r²SCAN gives Pb<sub>3</sub>Bi<sub>2</sub>O<sub>8</sub> in C2/m a distance to the next valence band of 0.15 eV.
r2SCAN+rVV10 gives the 155Gd Mössbauer spectrum of Tl9GdTe6 in I4/m an isomer shift against a source in SmPd3 (Gd) of 0.52 mm/s, a quadrupole coupling (Gd) of -2.68 mm/s, a field gradient Vzz (Gd) of -6.09 ×10²¹ V/m² and a field gradient's asymmetry (Gd) of 0.00.
r²SCAN predicts that Ba<sub>5</sub>In<sub>2</sub>As in I4/mcm has a log moment slope with log volume of 1.35 and a hydrostatic bulk modulus of 21.4 GPa.
r²SCAN gives Zr<sub>2</sub>CoGa<sub>8</sub> in P4/mmm a plasma frequency of 4.96 eV, a rms Fermi velocity of 6.54 ×10⁵ m/s, a resistivity times mean free path of 14.0 ×10⁻¹⁶ Ω m², a lowest plasma frequency of 3.31 eV, a highest plasma frequency of 5.61 eV and a resistivity times mean free path along best axis of 11.3 ×10⁻¹⁶ Ω m².
r²SCAN predicts that Ca<sub>2</sub>YCu<sub>4</sub>Ge<sub>4</sub> in Immm has a mean Bader basin volume (Ca) of 12.7 Å³, a mean Bader basin volume (Y) of 15.9 Å³, a mean Bader basin volume (Cu) of 15.5 Å³ and a mean Bader basin volume (Ge) of 23.1 Å³.
r²SCAN predicts that Nb<sub>12</sub>Al<sub>3</sub>Sn in Pmmm has a states at Fermi level with spin-orbit coupling of 1.32 per eV per atom.
r²SCAN predicts that SrAlTaO<sub>5</sub> in C2/c has an electron density of states mass of 2.7 m_e, an effective density of conduction states at 300 K of 1.1e+20 per cm³, a distance to the next conduction band of 0.02 eV, a hole mass of 2.8 m_e, a hole density of states mass of 4.6 m_e and an effective density of valence states at 300 K of 2.5e+20 per cm³.
r²SCAN gives LiCdScF<sub>6</sub> in P-31c an electrons per atom (filled shells, Cd 4d) of 10, a band centre from the valence band top (filled shells, Cd 4d) of -4.28 eV, an electrons per atom (filled shells, Sc 3d) of 1.0, a band centre from the valence band top (filled shells, Sc 3d) of -2.10 eV, an electrons per atom (filled shells, F 2p) of 5.7 and a band centre from the valence band top (filled shells, F 2p) of -1.44 eV.